{"formula": "MoOF4(a) → MoOF3(a) + F(a) on the Mo(321) facet", "xc": "RPBE//rev-vdW-DF2", "remark": "this method puts whole depositions too far uphill", "reaction energy (each species adsorbed separately) [eV]": -1.45}
{"formula": "one F atom on suspended monolayer hexagonal BN with a 21.8° tilt boundary composed of pentagon and heptagon rings that has B–B bonds", "case": "the relaxed defect's two sides differ, and one is called the upper", "xc": "transition-state theory on rev-vdW-DF2 on r2SCAN+rVV10 geometries", "remark": "not checked against measurements; bonds of the sheet break open; rough, by a factor of ten or more; no tunnelling", "log10 of the rate of crossing the barrier through the sheet in s⁻¹ (from where it lands from above, 25 °C)": -44.0, "log10 of the rate of crossing the barrier through the sheet in s⁻¹ (from where it lands from above, 400 °C)": -12.6}
{"formula": "ZrSiO4", "sg": "I41/amd", "case": "vacancy of O next to a vacancy of O, charge -3, spin 1/2, about C1 symmetry, nucleus: O with 1 Si at 1.61 Å and 2 Zr at 2.18 to 2.42 Å, 3.73 Å from the atom with the most spin", "xc": "DD-PBE0 on HSE06 geometries", "isotropic ¹⁷O hyperfine coupling a [MHz]": -6.41, "axial ¹⁷O hyperfine coupling b (A∥ = a + 2b) [MHz]": -1.10, "net spin on the atom (in its Voronoi cell) [electrons]": 0.020}
{"formula": "AlI3 adsorbed on Al/Rh-terminated RhAl(110) precovered with 5.9 Cl per nm²", "case": "1.01 nm² cell", "xc": "r2SCAN+rVV10//rev-vdW-DF2", "remark": "the same calculation in rev-vdW-DF2 missed its lab check on clean surfaces; an adsorbate has partly split; a ligand has nearly left the adsorbed molecule; an adsorbed state may be short-lived; it may split as it lands", "change in adsorption energy from the clean surface (positive if weaker) [eV]": 1.06}
{"formula": "α-cristobalite SiO2(101) with 4.9 single silanols per nm²", "case": "band of the O-H stretch of hydrogen-bonded OH bonded to Hf and Si (one mode per cell) at the reacting site after the step O-SiMe3* + HfCl4 → O-HfCl3* + SiMe3Cl (earlier: SiMe3(NMe2) binds at O-H and loses NMe2 as HNMe2), 1.6 nm² cell", "xc": "DFT-PBEsol", "remark": "not checked against measurements; the product may have lower forms", "infrared intensity (per cell, field normal to the surface) [km/mol]": 1.5}
{"formula": "As replacing Ga near the interface between an Al2O3 overlayer and In0.5Ga0.5As(110)", "case": "5.0 Å into the In0.5Ga0.5As from interface 2, the lower (110) face of In0.5Ga0.5As against Al2O3, at a site bonded to 4 As, Fermi level at the VBM of In0.5Ga0.5As, against grey As and α-Ga", "xc": "HISS", "remark": "one site in one model; a hybrid's energy for a metal is a doubtful reference; not checked against measurements", "formation energy (charge +2) [eV]": 1.66, "formation energy (charge +1) [eV]": 1.90, "formation energy (charge 0) [eV]": 2.48}
{"formula": "reaction Mo((CH3)3CN)2(N(CH3)2)2* + H* → Mo((CH3)3CN)2(N(CH3)2)* + HN(CH3)2* on Si-terminated hexagonal MoSi2(10-11)", "xc": "RPBE//rev-vdW-DF2", "remark": "a much lower path may exist; only an estimate, as no saddle converged", "activation barrier from the separately adsorbed reactants [eV]": 2.27}
{"formula": "cleavage of CO2* into CO* and O* on NiSi(111) with Ni/Si termination and 8.6 preadsorbed CO per nm²", "case": "1.16 nm² cell", "xc": "harmonic transition-state theory on r2SCAN+rVV10//rev-vdW-DF2", "remark": "the same calculation in rev-vdW-DF2 missed its lab check on clean surfaces' barriers; the layer rearranges into a higher form than its reference, and a lower one may exist", "log10 of the forward rate constant in s⁻¹ (200 °C)": 8.0, "log10 of the forward rate constant in s⁻¹ (300 °C)": 8.8, "log10 of the forward rate constant in s⁻¹ (400 °C)": 9.5}
{"formula": "bare Cu(100) following sulfur adsorption, 7.9 × 10¹⁴ cm⁻² S added", "case": "reaction 1/2 S2(g) → S(surface), 1.01 nm² cell", "xc": "r2SCAN+rVV10", "remark": "this method missed its lab check", "mean reaction energy (from zero up to this coverage) [eV]": -2.28, "mean reaction energy (from 3.9 per nm² up to this coverage) [eV]": -1.66}
{"formula": "rock salt AlN with P on 8.33% of the anion sites", "case": "stress-free, Al48P4N44 cell", "xc": "r2SCAN+rVV10", "remark": "not checked against measurements", "lattice constant a [Å]": 4.148}
{"formula": "gas-phase dissociative ionization e⁻ + NbCl5(NCMe) → NbCl4(NCMe) + Cl⁺ + 2 e⁻", "case": "NCMe: acetonitrile", "xc": "B2GP-PLYP-D3(BJ)//ωB97X-D3(BJ)", "remark": "not checked against measurements", "thermochemical threshold energy at 0 K [eV]": 15.87}
{"formula": "BHF(a) → BF(a) + H(a) on the Ir(100) facet", "xc": "harmonic transition-state theory on optB88-vdW//rev-vdW-DF2", "remark": "the same calculation in rev-vdW-DF2 missed its lab check on barriers; the saddle is mainly another motion than the bond's breaking", "log10 of the forward rate constant in s⁻¹ (200 °C)": 12.1, "log10 of the forward rate constant in s⁻¹ (300 °C)": 12.1, "log10 of the forward rate constant in s⁻¹ (400 °C)": 12.1, "log10 of the backward rate constant in s⁻¹ (300 °C, per site at unit coverages)": -1.1}
{"formula": "Al3Sc", "sg": "Pm-3m", "case": "Os on Al's site, rich limits set by the pure elements or spontaneous vacancies, ignoring other compounds", "xc": "optB86b-vdW on r2SCAN geometries", "remark": "not checked against measurements", "solution energy (Al-rich, Os from bulk Os) [eV]": -0.05, "solution energy (Sc-rich, Os from bulk Os) [eV]": -0.69}
{"formula": "β-Si3N4(0001) covered with NH2 (6.0 nm⁻²) and NH (6.0 nm⁻²)", "case": "band of the symmetric N-H stretch of weakly hydrogen-bonded NH2 bonded to Si (2 modes per cell) at the reacting site after the step N-H* + Mo(NtBu)2(NMe2)2 → N-Mo(NtBu)2(NMe2)* + HNMe2, 1.5 nm² cell", "xc": "DFT-PBEsol", "remark": "not checked against measurements; the product may have lower forms", "infrared intensity (per cell, field normal to the surface) [km/mol]": 13}
{"formula": "amorphous In-Ga-Zn-O (In:Ga:Zn = 2:3:1)", "case": "Ga atom (neighbours O at 1.84, 1.84 and 1.85 Å; H at 1.62 Å; nearest metal Ga at 3.11 Å; 1.62 Å from the defect) at an O vacancy holding one H (charge +1; as H on metal; the missing O was bonded to 1 In and 2 Ga; nearest metals Ga at 1.8 Å, In at 2.2 Å, Ga at 2.5 Å, Ga at 3.4 Å and Ga at 3.8 Å)", "xc": "HSE06 ΔSCF on r2SCAN geometries", "remark": "not checked against measurements; a learned potential made the glass; without the cell's charged background, about 0.2 eV higher per unit of positive charge", "core-level Ga 2p binding-energy shift (relative to its element's mean in the defect-free film) [eV]": -0.20}
{"formula": "m-zirconium oxide", "case": "complex of the O vacancy and a Cl-on-O substitution, charge +2, spin 1/2, on the O site with 3 Zr at a mean 2.09 Å and the O site with 3 Zr at a mean 2.09 Å, about C1 symmetry, nucleus: Zr with 6 O at 2.05 to 2.27 Å, with the most spin", "xc": "PBEsol on HSE06 geometries", "remark": "hardly checked against measurements for such a metal; much of the isotropic part may be the PAW potential's error; the isotropic part is numerically unsure by about 3 MHz; the orbital term is left out, and may be large; the isotropic part lacks core polarization", "isotropic ⁹¹Zr hyperfine coupling a [MHz]": -29.2}